PBE0-D3(BJ) run on the gas-phase reaction SiH3(OSiH3) → SiH2(OSiH3) + H finished: bond strength as the dissociation enthalpy at T = 298 K = 368.2 kJ/mol, reaction entropy change at 298 K, 1 bar = 128 J/(mol K)
harmonic transition-state theory on rev-vdW-DF2 run on dissociation step *CC(O)CHCO → *OCCHCO + *C on the (10-11) facet of Ru (remark: this method missed its lab check on barriers) finished: log10 kf(200 °C) in s⁻¹ = 5.3, log10 kf(300 °C) in s⁻¹ = 6.9, log10 kf(400 °C) in s⁻¹ = 8.0, log10 of the reverse rate constant in s⁻¹ at 300 °C, per site at unit coverages = -1.0
r²SCAN run on heavily Al-doped Si₃Ge (P-4m2) with 1.04% substitution on the Si sublattice (3.8×10²⁰ cm⁻³), ordered alloy, periodic array of neutral dopants, site beside 2 Si and 2 Ge, at the undoped r2SCAN lattice, site symmetry mm2, no spin-orbit coupling (remark: not checked against measurements; another form is close in energy, and other methods may prefer it) finished: Fermi velocity relative to that of the undoped band, corrected for supercell zone folding = 0.97, spectral weight of the unfolded band at the Fermi surface = 91 %, aluminum admixture in the band at the Fermi energy = 2.2 %, Fermi-surface band character from the original atom on the dopant site, before substitution = 0.7 %
r2SCAN+rVV10 run on hydroxylated α-Al2O3(0001), with 15.3 bridging OH per nm², band of the antisymmetric Mo-F stretch of F bonded to Mo (mixed with the bend of OH bonded to two Al; the higher in wavenumber of 2 such; one mode per cell) at the reacting site after the step O-H* + MoF6 → O-MoF5* + HF, 1.4 nm² cell (remark: the product may have lower forms) finished: avg. bond length (stretching bonds) = 1.878 Å, Cartesian spring constant between the bonded atoms along the internuclear axis = 19.5 eV/Å²
HISS run on N on O's site in amorphous In-Zn oxide (In:Zn = 1:3), at an O site originally bonded to Zn at 1.95 Å, Zn at 1.98 Å, Zn at 2.01 Å, In at 2.22 Å, Fermi level at the conduction band minimum, against ½N2 and ½O2 (remark: a learned potential made the glass; not checked against measurements, and a related check on crystals missed; one site in one model) finished: defect formation energy, q = +1 = 6.28 eV, defect formation energy, q = -1 = 3.46 eV
r2SCAN+rVV10 run on HF on the clean rutile GeO₂(110) surface, coverage 0.93 per nm², reacted: split into F (on Ge) and H (on O), 1 F-H bond opened finished: length of the shortest adsorbate-to-surface F-Ge bond = 1.77 Å, length of the shortest adsorbate-to-surface H-O bond = 0.98 Å, d_min(H···F) for O-H···F hydrogen bonds donated by the surface = 2.01 Å
transition-state theory on rev-vdW-DF2//r2SCAN+rVV10 run on bare copper(111), MoO2Cl2 adsorbed on a full inhibitor layer of acetylacetone (enol) (bound by Hacac → C5H7O2* + ½ H2; 2.7 per nm²), A = 1.48 nm², P = 10 Pa (remark: not checked against measurements; the adsorbed precursor is ionized, so this holds only at about one per cell; with estimated vibrations) finished: log10 of the equilibrium site occupancy (fraction of sites) by the intact molecule at 400 °C, neglecting reactions = -9.2
r2SCAN+rVV10 run on 2,2,6,6-tetramethyl-3,5-heptanedione (enol) adsorbed on Si0.5Ge0.5(100)-(2×1), with one H on each dimer atom, coverage 0.41 × 10¹⁴ cm⁻², molecular state (remark: not checked against measurements; one random arrangement of the alloy; at best metastable, as a reacted form is lower in r2SCAN+rVV10) finished: adsorption energy (negative if bound) = -0.52 eV
HSE run on doubly H-occupied O vacancy in amorphous indium gallium zinc oxide (In:Ga:Zn = 2:1:3) (remark: a learned potential made the glass; not checked against measurements; a larger cell would probably lower r2SCAN's barrier at some sites) finished: between-site standard deviation of the minimum single-jump migration energy Em for going from two H on metal atoms to one on metal and one in an OH group at charge 0 = 0.36 eV
rev-vdW-DF2 run on the reaction AlH(CH3)Cl* → AlHCl* + CH3* on Al/Sc-terminated Al3Sc(111) (remark: this method missed its lab check) finished: transition-state energy relative to the adsorbed reactant = 0.70 eV, TS energy vs. gas-phase reactant = -1.01 eV
transition-state theory on ωB97M-V//r2SCAN+rVV10 run on a-HfO₂ (6.7 OH/nm²), reaction C4H10N* + H* → BuNH2 at a full inhibitor layer of butylamine (bound by BuNH2 + OH* → C4H10N* + H2O; 4.2 per nm²), A = 1.19 nm² per cell (remark: r2SCAN+rVV10 missed its lab check on layers' densities and losses; one patch of a glass that a learned potential made) finished: forward Arrhenius activation energy at 250 °C = 0.73 eV, log10(kf/s⁻¹) at 250 °C = 5.6, log10 kr (reverse reaction, kr in s⁻¹) at 250 °C = 8.2, Ea,des of the gaseous product at 250 °C (Arrhenius) = 0.89 eV, log10 of the rate coefficient for desorption of the gaseous product in s⁻¹ at 250 °C = 9.5
r²SCAN run on alpha-quartz SiO₂, Os(Si), most favourable atomic arrangement for each defect charge (remark: the spin is unsure; not checked against measurements) finished: lowest principal elastic dipole moment at charge 0 (positive sign: defect expands the lattice) = -1.6 eV, intermediate eigenvalue of the elastic dipole tensor in charge state 0 (positive for lattice expansion) = 3.4 eV, maximum eigenvalue of the elastic dipole tensor Pij for q = 0 (positive = expansive) = 5.8 eV
r2SCAN+rVV10 run on SiMe3(OH) adsorbed on bare Si(100), with buckled dimers (p(2×2)), coverage 0.85 per nm², intact (remark: this method missed its lab check; at best metastable, as a reacted form is lower in r2SCAN+rVV10) finished: adsorption energy (negative if bound) = -1.37 eV
r²SCAN run on AlN in P6₃mc, #186, Be_Al at the PSF on the (11-20) plane, shift vector 1/2[1-101], supercell charge -1 finished: Bader charge of Be at the site nearest the fault plane = 1.73 e, dNN(Be), site closest to fault plane = 1.788 Å, Bader charge on Be in the bulk-like region far from the fault = 1.73 e, shortest interatomic distance to Be at a site far from the fault = 1.825 Å
r²SCAN run on amorphous InGaZnO₄ cooled from the melt at 3 K/ps, O atom (bonded to 2 In and 2 Zn at 2.00 to 2.15 Å), quenched structure 5, no defects (remark: such values missed their lab check; a learned potential made the glass) finished: ¹⁷O QCC (C_Q) = -4.37 MHz, ηQ = 0.53
r2SCAN+rVV10 run on clean (110) surface of tungsten, N atom (bonded to 2 C, and to W of the surface) of intact adsorbed pyridine, adsorbed at a surface density of 0.88 × 10¹⁴ per cm² finished: shortest N–C bond = 1.38 Å, N-C bond length (max) = 1.41 Å, N–W bond length to the surface = 2.08 Å, height above the topmost non-hydrogen atom of the adsorbate-free surface = 2.1 Å
DFT-LDA run on TiO₂ in the rutile structure with Mg on 1 of the Ti sites and 1 O site left vacant in 8 formula units, lowest-energy configuration found, (101) film epitaxially strained to SnO₂, space group P1, ideal rutile axes, single domain at 0 K and constant strain (remark: the same calculation in r2SCAN+rVV10 missed its lab check; for one orientation of the dopants; the cell is polar, so this may be a frozen ferroelectric's response; undoped rutile TiO2 comes out much too soft) finished: smallest eigenvalue of the static dielectric tensor = 61.3, second-largest principal static dielectric constant = 68.7, max. principal static k-value = 152
r²SCAN run on amorphous multicomponent oxide with In, Ga and Zn cations in a mole ratio of 1:3:2, In atom (bonded to 4 O and 1 H; to 5 O without the defect; 2.00 Å from the defect) at an O vacancy holding one H (charge +1; as H on metal; the missing O was bonded to 1 In and 2 Ga; nearest metals Ga at 1.8 Å, In at 2.1 Å, Ga at 2.8 Å, Ga at 3.2 Å and Ga at 3.2 Å) (remark: such values missed their lab check, which had only other elements; a learned potential made the glass) finished: ¹¹⁵In quadrupolar coupling constant C_Q = -140 MHz, ηQ = 0.76
r2SCAN + T-matrix and Boltzmann transport run on beta-Si₃N₄, Sc(Si), N_defect = 1e20 cm^-3, charge state -1, free-carrier scattering omitted (remark: this method missed its lab check on dopants that give free carriers; the defect's scattering is probably a little low; this method makes the pure crystal's conductivity far too high) finished: mean phonon-defect scattering rate at 2 THz (force-constant perturbation only) = 1.4 ns⁻¹, mean phonon-defect scattering rate at 3 THz (force-constant perturbation only) = 19 ns⁻¹, mean phonon-defect scattering rate at 4 THz (force-constant perturbation only) = 39 ns⁻¹, mean phonon-defect scattering rate at 6 THz (force-constant perturbation only) = 210 ns⁻¹, mean phonon-defect scattering rate at 8 THz (force-constant perturbation only) = 170 ns⁻¹, mean phonon-defect scattering rate at 12 THz (force-constant perturbation only) = 110 ns⁻¹
r2SCAN+rVV10 run on wurtzite GaN with B on 6.25% of the cation sites, stress-free, one quasi-random Ga45B3N48 cell finished: (Z*11 + Z*22)/2 of Ga, mean, with axis 3 along c = 2.62 e, average cc component of the Born effective charge tensor of Ga = 2.76 e, (Z*11 + Z*22)/2 of B, mean, with axis 3 along c = 2.39 e, average cc component of the Born effective charge tensor of B = 2.42 e, (Z*11 + Z*22)/2 of N, mean, with axis 3 along c = -2.61 e, average cc component of the Born effective charge tensor of N = -2.74 e
r²SCAN run on carbon-doped InAs (F-43m) with a dopant concentration of 6.6×10²⁰ atoms/cm³ (3.7% of the arsenic replaced), neutral dopant repeated periodically, cell clamped at the dopant-free r2SCAN+rVV10 lattice, SO coupling ignored (remark: not checked against measurements) finished: EF depth below EV (undoped host in the RBA, same hole density p) = 0.203 eV, g(EF) of the undoped host in the rigid-band model at equal hole concentration = 5e+21 per eV per cm³
scalar-relativistic ωB97M-V run on an isolated pair of neutral Ne and Au atoms, lowest electronic state found, relative to the separate atoms (remark: not checked against measurements) finished: pair potential V(r) at r = 1.2 Å = 38.09 eV, pair potential V(r) at r = 1.3 Å = 24.19 eV, pair potential V(r) at r = 1.4 Å = 15.45 eV, pair potential V(r) at r = 1.5 Å = 9.963 eV, pair potential V(r) at r = 1.6 Å = 6.511 eV, pair potential V(r) at r = 1.8 Å = 2.913 eV
DFT-LDA run on perovskite polymorph of CaZrO₃, (110)-oriented film under -2% biaxial strain, Pnma phase, pseudocubic axes with a ≤ b (remark: not checked against measurements) finished: length of lattice vector a = 3.967 Å, cell parameter along the b axis = 3.967 Å, c lattice parameter = 3.875 Å, volume per f.u. = 60.93 Å^3, average cation–anion–cation bond angle between linked octahedra = 143.4 °, maximum deviation of the cell angles from 90° = 2.6 °
LAK on r2SCAN geometries run on glassy Ga₂O₃, O atom (neighbours Ga at 1.86 Å (which has 3 O), Ga at 1.88 Å (4 O), Ga at 1.90 Å (5 O); 2.98 Å from the defect) at an O vacancy (charge +1; the missing O was bonded to 4 Ga; nearest metals Ga at 1.8 Å, Ga at 2.2 Å, Ga at 2.2 Å, Ga at 2.3 Å and Ga at 3.4 Å) (remark: not checked against measurements; a learned potential made the glass; this form is never the stable one in HSE06) finished: contact hyperfine parameter for O-17 = -40.6 MHz, smallest-magnitude principal component of the oxygen-17 hyperfine interaction = -29.5 MHz, ¹⁷O hyperfine principal value (intermediate in magnitude) = -29.7 MHz, largest-magnitude principal component of the oxygen-17 hyperfine interaction = -62.5 MHz
RPBE//rev-vdW-DF2 run on atomic O adsorbed on Al-terminated RuAl(100) precovered with 16.7 O per nm², in-plane cell area 1.07 nm² (remark: the same calculation in rev-vdW-DF2 missed its lab check on clean surfaces; the surface itself rearranges; the layer rearranges into a lower form than its reference; the layer has a lower arrangement that the search missed) finished: formation energy relative to H₂O(g) and H₂(g) = -2.58 eV, change in adsorption energy relative to the clean surface (positive = weaker binding) = -1.75 eV
r2SCAN+rVV10 run on freestanding Hf₀.₅Zr₀.₅O₂ membrane with (100) faces and 8 cation layers, derived from the tetragonal P42/nmc polymorph, hkl relative to a 3.6 Å × 3.6 Å × 5.2 Å cell, alternating Hf and Zr cation planes, each surface covered with 4 H₂O per 37 Å² cell (remark: not checked against measurements) finished: out-of-plane distance between metal-ion layers 1 and 2, numbered from each free surface and averaged over the two = 1.599 Å, out-of-plane distance between metal-ion layers 2 and 3, numbered from each free surface and averaged over the two = 1.925 Å, out-of-plane distance between metal-ion layers 3 and 4, numbered from each free surface and averaged over the two = 1.697 Å, out-of-plane distance between metal-ion layers 4 and 5, numbered from each free surface and averaged over the two = 1.882 Å
ωB97M-V/SMD//B3LYP-D4 run on the aqueous cleavage of the Ga-As bond of Ga(OH)2(H2O)-AsH2 (a cluster model of GaAs) by H3PO4, no further explicit waters, etchant at 1 mol/L, a path on which the metal first binds the new group (remark: this method missed its lab check; the change with temperature is unreliable; the metal has fewer neighbors than in many solids, so may react far more easily than its film; the metal may hold too few waters; ωB97M-V's barriers on metals are below measured ones) finished: activation free energy at 80 °C (largest rise from the reactants or any earlier minimum) = 74.6 kJ/mol, common logarithm of the transition-state theory (TST) rate per bond per second in 1 molar etchant at 80 °C = 1.8, activation free energy at 160 °C (largest rise from the reactants or any earlier minimum) = 75.1 kJ/mol, common logarithm of the transition-state theory (TST) rate per bond per second in 1 molar etchant at 160 °C = 3.9
r2SCAN+rVV10//rev-vdW-DF2 run on bond-breaking step that turns adsorbed CHNH into adsorbed HCN plus hydrogen adatom on Co/Si-terminated CoSi(100) (remark: the same calculation in rev-vdW-DF2 missed its lab check; the slab's lower magnetic state isn't used) finished: transition-state energy relative to the adsorbed reactant = 1.62 eV
GGA-PBEsol run on La-substituted wurtzite Al₀.₇₅Sc₀.₂₅N (8.33% cation-site substitution), (0001) thin film, in-plane biaxial strain +3%, one Al₃₂Sc₁₂La₄N₄₈ quasirandom supercell, homogeneous ferroelectric switching along the path through the planar h-BN-like configuration (remark: not checked against measurements) finished: ferroelectric switching energy barrier = 136.7 meV per formula unit, reaction energy of polarization switching, E_final − E_initial, without dopant rearrangement = 23.5 meV per formula unit, switched charge density along c divided by two (Ps) = 89.1 μC/cm2
r2SCAN+rVV10 run on hydroxylated wurtzite ZnO(0001), with 5.6 bridging OH per nm², after adsorbing 1.8 HF per nm², 1.08 nm² cell (remark: a rebuilt layer, which a real surface needn't reach; the polar slab has an unscreened field) finished: initial mean Bader charge of surface O later bonded to 1 added H = -1.25 e, mean net atomic charge (Bader) after modification, surface O with 1 added H neighbors = -1.26 e, dbb(O–Zn), mean over intact back bonds, before modification, surface O bonded to 1 added H = 2.147 Å, mean O–Zn back-bond length after modification, intact back bonds of surface O bonded to 1 added H = 2.048 Å
r2SCAN-D4//ωB97X-D3(BJ) run on gas-phase dissociative ionization e⁻ + LaH(OMe)2 → La(OMe)2 + H⁺ + 2 e⁻ (remark: not checked against measurements) finished: thermochemical threshold Eth(0 K) = 16.28 eV
ωB97M-V without VV10//ωB97X-D3(BJ) run on gaseous TaH2F3, name: trifluorodihydridotantalum finished: μ = 0.04 D